Computed values

According to r2SCAN+rVV10, a shorted capacitor of wurtzite Al0.75Sc0.25N (0001) between Si-ended CoSi2(111) electrodes (8 cation planes thick, ordered alloy with zigzag chains of the rarer cation, fluorite-type CoSi2 strained to fit the film, abrupt single-domain model, at the interface that the polarization points away from) (remark: not checked against measurements; an electrode reconstructed) has a density of atomic contacts across the interface between film-side Sc and electrode-side Co of 2.8 per nm², a min. contact length (film Sc to electrode Co) of 2.98 angstrom and a mean interfacial bond length between film Sc and electrode Co of 2.98 angstrom.